DFT results

When neutral W_Se (site 2 of 4) in NbWMo2Se8 (Imm2, #44) (24-atom supercell, elemental reference states) is calculated with HSE06 (remark: doubtful: it includes the strain energy of another functional's geometry), the energy of formation is 5.7 eV.

We ran SevenNet-l3i5 (machine-learned potential) on neutral V_O (site 3 of 5) in Zr2O (P312, #149) (36-site supercell, μ_Zr at the Zr-rich limit) and found that its energy of formation is -0.6 eV.